DFT results

- tetragonal Hf6TiMnPd4 (I4mm, #107): SOGGA (remark: not the ground state) DOS near EF (about ±0.4 eV) 0.829 states/eV per atom, spin polarization ratio near the Fermi energy 12.63 %, maximum local spin moment 3.306 Bohr magnetons